Simulation summary

[MACE-MPA-0 (machine-learned potential)] Sn2ZrTiO6 (space group R3m): E_f = -2.49 eV per atom
[GGA-PBEsol] SnSi4C5 (space group I-4m2): E_f = 0.00 eV per atom
[rev-vdW-DF2] Ti2SbP2 (space group P6_3/mmc): E_f = -0.44 eV per atom
[PET-MAD-S 1.6 (machine-learned potential)] Cu2ZnHfSe4 (space group I-42m): E_f = -0.74 eV per atom
[LDA] HFeS2 (space group Pnnm): E_f = -0.56 eV per atom
[LDA] Pd2AuIn (space group Fm-3m): E_f = -0.42 eV per atom
[GGA-PBEsol] Sr2ZrTiO6 (space group I4/m): E_f = -3.31 eV per atom
[GGA-PBEsol] In2NP (space group P-4m2): E_f = 0.03 eV per atom
[PET-OMAD-S (machine-learned potential)] RuCu (space group R-3m): E_f = 0.30 eV per atom
[LDA] delafossite AgInO2: E_f = -1.29 eV per atom
[SevenNet-l3i5+D3(BJ) (machine-learned potential)] La5YO9 (space group R3): E_f = -3.52 eV per atom
[PBE+D3(BJ)] 3C-SiC (space group F-43m): E_f = -0.32 eV per atom [experiment: formation enthalpy = -66.9 kJ/mol (cubic, 298 K)]